When AlCl3 adsorbed on a full inhibitor layer of aniline (bound by aniline → C6H6N* + ½ H2; 1.9 per nm²) on Ru (0001), bare (supercell area of 1.57 nm²) is calculated with r²SCAN+rVV10, the closest Cl···Ru contact, Cl of the molecule to Ru of the surface is 2.54 Å, the closest Al···Ru contact, Al of the molecule to Ru of the surface is 2.46 Å, the elevation of the precursor's Al above the highest non-hydrogen atom of the undisturbed layer is 0.0 Å and the net Bader charge on the adsorbed molecule is -0.10 e.